Computed values

Compound, Space group, System, Method, Conduction band minimum below the vacuum level [eV]
BiAsS3(010) surface, "Pnma, orthorhombic", 7.5 Å slab, vdW-DF3-opt2, 4.29
Zn2SiO4, I-42m, "(100) surface, 11.8 Å film", HSE06, 4.78
InAl2NAs2, P3m1, "(11-20) surface, 7.7 Å film", TASK, 3.75
MgCdSSe(100) surface, "Pmn21, orthorhombic", 6.2 Å slab, LDA, 3.92
YScCu2O4, P-3m1, "(11-20) surface, 5.0 Å film", PBEsol, 2.03
kermesite (Sb2OS2), "P-1, triclinic", "two-dimensional structure, 1 layer thick", HSE06+D3(BJ), 3.10
MgGeO3, -, "(110)-oriented film, thickness: approx. 8 Å", HISS, 3.51
BaO3, Aea2, "(010) surface, 10.7 Å film", r2SCAN, 1.62